DFT results

Crystal  Symmetry  Theory  Result
Sr$_{2}$YAu$_{2}$  P4/mbm  r²SCAN  Y 4d orbital occupancy per atom 2.1; Y 4d-band center vs. E$_{F}$ (occupied states) -1.60 eV; Au 5d orbital occupancy per atom 9.8; Au 5d-band center vs. E$_{F}$ (occupied states) -4.88 eV
Rb$_{2}$PuI$_{6}$  P-1  r2SCAN+rVV10  hole effective mass along [010] 0.63 m0
BaAg2MnBr8  P-1  HSE  calculated bandgap 1.0 eV
Sc2CrB6  Pbam  r²SCAN  stiffness matrix element C$_{44}$ 198 GPa; stiffness matrix element C$_{55}$ 202 GPa; stiffness matrix element C$_{66}$ 239 GPa
alpha-lithium aluminum oxide  R-3m  r²SCAN  compression modulus 156 GPa
Sc2PdGa2  P4/mbm  r²SCAN  average net Bader charge per Sc atom 1.52 e; average net Bader charge per Pd atom -1.14 e; average net Bader charge per Ga atom -0.95 e
C$_{10}$H$_{12}$Cl$_{2}$N$_{2}$Si  C2/c  r2SCAN with spin–orbit coupling  band gap E$_{g}$ including spin-orbit coupling (r2SCAN) 3.65 eV
EuC$_{10}$  Im-3  r²SCAN  net magnetic moment μ 0.6 Bohr magnetons per atom